Calculations on Y2PSe (space group No. 123) with phonons alone in r2SCAN, at 300 K yield an electron MFP at 300 K from r²SCAN of 10.1 nm. With r2SCAN+rVV10, we obtain for 2H-TaS2 (space group P63/mmc) a calculated band gap of 0.00 eV. With DFT-r2SCAN, we obtain for Li2PtAl (space group No. 216) a ρ_ph(300 K) along the best-conducting direction (r2SCAN) of 7.23 micro-ohm cm, a resistivity ratio of the least conductive to the most conductive direction at the r2SCAN level of 1, an electrical resistivity due to phonon scattering at 77 K, calculated with Ziman's formula and the r2SCAN functional of 1.03 micro-ohm cm, a temperature coefficient of the phonon-limited resistivity at 300 K in r2SCAN of 0.39 % per K, a Drude transport lifetime τ_tr at T = 300 K of 11.8 fs and a ħω_p (r²SCAN) of 7.56 eV. Calculations on Ca2ScO3 (space group No. 12) with r2SCAN, from the optical spectrum yield a free-carrier plasma energy of 4.25 eV.